Calculated properties

DFT-r2SCAN predicts that TiW3O8 [P2] has a theoretical density of 9.226 g cm⁻³, a ⟨d_NN⟩ of 1.954 Å, a lattice parameter a of 4.784 Å, a unit cell dimension b of 5.668 Å, a unit-cell parameter c of 4.830 Å and a conventional unit-cell parameter β of 91.53 degrees. DFT-HSE06 predicts that YScTa2Ir4SbP3 [Pm] has a theoretical density of 11.11 g cm⁻³, a ⟨d_NN⟩ of 2.511 Å, a lattice parameter a of 6.022 Å, a unit cell dimension b of 4.278 Å, a unit-cell parameter c of 8.581 Å and a conventional unit-cell parameter β of 90.10 degrees.